Q: What does B2GP-PLYP-D3(BJ)//ωB97X-D3(BJ) give for the gas-phase dissociative electron attachment e⁻ + TaCl(NMe2) → TaCl⁻ + NMe2 (remark: not checked against measurements; a ground state's spin is unsure)?
A: The thermodynamic energy threshold E_thr at 0 K is 3.24 eV.

Q: What does RPBE give for Au2TiAl [Fm-3m] (remark: the lattice has imaginary phonons at 295 K in one or more functionals)?
A: The unit cell dimension a is 6.508 angstrom.